DFT results

Q: What does LDA give for RuPt3 in R-3m?
A: The magnetic moment is 0.00 μB/atom.

Task: estimate the r2SCAN result for UB6O12 in P-1.
Answer: magnetic moment 0.00 μB/atom

Task: estimate the r2SCAN result for Cu₈Ni₄Fe₃AlS₁₆ in P4̄ (remark: the magnetic order is undecided).
Answer: magnetic moment 0.00 μB/atom

Task: estimate the r²SCAN+U result for CuSc2Ti5O14 in P-1 (remark: the magnetic order is undecided).
Answer: magnetic moment 0.05 μB/atom